| Compound | Symmetry | Theory | Remark | Enthalpy of mixing ΔH_mix from the C2/m end members Lu4N2S2Se and Lu4N2Te2Se [meV per atom] |
|---|---|---|---|---|
| Lu4N2TeSSe | Cm | vdW-DF-C09 | doubtful: it includes the strain energy of another functional's geometry | 21.70 |